First-principles data

Calculations on the reaction COH* → OH* + C* on Al-terminated Al3Ta(110) with harmonic transition-state theory on RPBE//rev-vdW-DF2 yield a log10 of the forward rate constant in s⁻¹ (200 °C) of 7.2, a log10 of the forward rate constant in s⁻¹ (300 °C) of 8.1 and a log10 of the forward rate constant in s⁻¹ (400 °C) of 8.8.

Calculations on splitting of cyclo[CH(SiCl3)CHCHCHCH]* into cyclopentadienyl* and SiCl3* on C54-type TiSi2(111) with Si termination with harmonic transition-state theory on r2SCAN+rVV10//rev-vdW-DF2 (remark: the same calculation in rev-vdW-DF2 missed its lab check on barriers; a lower path, on which other bonds change too, may exist) yield a log10 of the forward rate constant in s⁻¹ (200 °C) of 0.1, a log10 of the forward rate constant in s⁻¹ (300 °C) of 2.3, a log10 of the forward rate constant in s⁻¹ (400 °C) of 3.9 and a log10 of the reaction probability per collision from the gas (300 °C) of -10.1.

Calculations on the reaction of adsorbed cyclo[C(O)CCHCH2CCHCHCH2] with adsorbed O to adsorbed cyclo[C(O)CCHCHCCHCHCH2] and OH on Rh(211) with harmonic transition-state theory on RPBE//rev-vdW-DF2 yield a log10 of the forward rate constant in s⁻¹ (200 °C, per site at unit coverages) of -0.5, a log10 of the forward rate constant in s⁻¹ (300 °C, per site at unit coverages) of 1.8, a log10 of the forward rate constant in s⁻¹ (400 °C, per site at unit coverages) of 3.4 and a log10 of the backward rate constant in s⁻¹ (300 °C, per site at unit coverages) of -1.5.

Calculations on the dissociation of adsorbed CH2CCH into adsorbed CH2 and CHC on the Si-terminated NiSi2(111) surface with harmonic transition-state theory on optB88-vdW//rev-vdW-DF2 (remark: the same calculation in rev-vdW-DF2 missed its lab check on barriers) yield a log10 of the forward rate constant in s⁻¹ (200 °C) of -7.3, a log10 of the forward rate constant in s⁻¹ (300 °C) of -3.5, a log10 of the forward rate constant in s⁻¹ (400 °C) of -0.8 and a log10 of the backward rate constant in s⁻¹ (300 °C, per site at unit coverages) of 4.3.

With harmonic transition-state theory on RPBE//rev-vdW-DF2, we obtain for the reaction Ru(dmbd)(CO)3* + O* → Ru(CO)3* + CH3C(CH2)C(CH2)(CH3)O* on Ru(0001) precovered with 7.5 O per nm² (1.59 nm² cell, dmbd: 2,3-dimethylbutadiene) (remark: an adsorbed state may be short-lived; the barrier may be too high, as the path starts above the reactants' lowest state; only an estimate, as no saddle converged; may be too fast, as any rise to the separated fragments isn't counted) a log10 of the forward rate constant in s⁻¹ (200 °C, per site at unit coverages) of -14.2, a log10 of the forward rate constant in s⁻¹ (300 °C, per site at unit coverages) of -9.4 and a log10 of the forward rate constant in s⁻¹ (400 °C, per site at unit coverages) of -6.0.

With harmonic transition-state theory on optB88-vdW//rev-vdW-DF2, we obtain for the loss of one H atom from adsorbed CH3CH(CH2)OH to the Co(0001) surface, leaving CH3C(CH2)OH* and H* (remark: the same calculation in rev-vdW-DF2 missed its lab check on barriers) a log10 of the forward rate constant in s⁻¹ (200 °C) of 10.6, a log10 of the forward rate constant in s⁻¹ (300 °C) of 10.9, a log10 of the forward rate constant in s⁻¹ (400 °C) of 11.2 and a log10 of the backward rate constant in s⁻¹ (300 °C, per site at unit coverages) of 7.2.

With harmonic transition-state theory on RPBE//rev-vdW-DF2, we obtain for the surface reaction HCN(ads) → CH(ads) + N(ads) on the Mo/N termination of β-Mo2N(001) a log10 of the forward rate constant in s⁻¹ (200 °C) of -2.8, a log10 of the forward rate constant in s⁻¹ (300 °C) of 0.0, a log10 of the forward rate constant in s⁻¹ (400 °C) of 2.0, a log10 of the backward rate constant in s⁻¹ (300 °C, per site at unit coverages) of -8.5 and a log10 of the reaction probability per collision from the gas (300 °C) of -3.7.

Calculations on the reaction Ir(CH3CH(CH2)CH3)(CO)3* → Ir(CH3C(CH2)CH3)(CO)3* + H* on Al/Ir-terminated IrAl(110) with harmonic transition-state theory on RPBE//rev-vdW-DF2 (remark: further bonds break past the saddle) yield a log10 of the forward rate constant in s⁻¹ (200 °C) of 6.8, a log10 of the forward rate constant in s⁻¹ (300 °C) of 8.0, a log10 of the forward rate constant in s⁻¹ (400 °C) of 8.8 and a log10 of the backward rate constant in s⁻¹ (300 °C, per site at unit coverages) of 6.1.

Calculations on the reaction Rh(PF3)* → Rh* + PF3* on Si-terminated MnP-type RhSi(011) (axes b < a < c) with harmonic transition-state theory on r2SCAN+rVV10//rev-vdW-DF2 (remark: the same calculation in rev-vdW-DF2 missed its lab check on barriers) yield a log10 of the forward rate constant in s⁻¹ (200 °C) of -4.4, a log10 of the forward rate constant in s⁻¹ (300 °C) of -1.4, a log10 of the forward rate constant in s⁻¹ (400 °C) of 0.6 and a log10 of the backward rate constant in s⁻¹ (300 °C, per site at unit coverages) of 5.3.

With harmonic transition-state theory on r2SCAN+rVV10//rev-vdW-DF2, we obtain for the reaction Ti(HCl)NCl3* → TiNCl3* + HCl* on N/Ti-terminated TiN(100) (remark: the same calculation in rev-vdW-DF2 missed its lab check on barriers; freeing the products takes more than this barrier; only an estimate, as no saddle converged; a reactant or product has no intact minimum) a log10 of the forward rate constant in s⁻¹ (200 °C) of 9.8, a log10 of the forward rate constant in s⁻¹ (300 °C) of 10.3 and a log10 of the forward rate constant in s⁻¹ (400 °C) of 10.6.

Calculations on the reaction Al(CH3)F* → Al(CH3)* + F* on Al/Ni-terminated NiAl(110) with harmonic transition-state theory on rev-vdW-DF2 (remark: this method missed its lab check on barriers) yield a log10 of the forward rate constant in s⁻¹ (200 °C) of 5.5, a log10 of the forward rate constant in s⁻¹ (300 °C) of 7.0, a log10 of the forward rate constant in s⁻¹ (400 °C) of 7.9 and a log10 of the backward rate constant in s⁻¹ (300 °C, per site at unit coverages) of 13.0.

Calculations on the reaction cyclo[C(CF3)CHC(CF3)OSiHO]* → SiHOC(CF3)(CHC(CF3)(O))* on Cu(111) with harmonic transition-state theory on r2SCAN+rVV10//rev-vdW-DF2 (remark: the same calculation in rev-vdW-DF2 missed its lab check on barriers) yield a log10 of the forward rate constant in s⁻¹ (200 °C) of 3.3, a log10 of the forward rate constant in s⁻¹ (300 °C) of 5.0, a log10 of the forward rate constant in s⁻¹ (400 °C) of 6.2 and a log10 of the backward rate constant in s⁻¹ (300 °C) of 11.8.